First-principles data

At the fully quasi-harmonic phonons in HSE06 (with r²SCAN's k-mesh correction) level, Be6O8Si [P-42m] shows an α_V/3 (300 K, full QHA, HSE06) of 4.6 10⁻⁶/K. According to r²SCAN, with a whole hole, BF3KO [P-1] (element: O, hole: whole) has an energy of the first inflection in the oxygen K-edge XANES in the full core-hole (FCH) approximation of 532.5 eV, a position of the first O K-edge XANES peak (full core hole) of 532.9 eV, a X-ray absorption cross section at the first maximum of the oxygen K edge in the full-core-hole approximation of 4.178 Mb and a position of the most intense feature in the oxygen K-edge spectrum calculated with a full 1s hole of 532.9 eV. According to r2SCAN, Ti2BO [Cmcm] (remark: the magnetic order is undecided) has a total magnetic moment per atom of 0.00 Bohr magnetons per atom. According to r²SCAN+rVV10, PtSb2Sn [Immm] has an E_f of -0.33 eV per atom.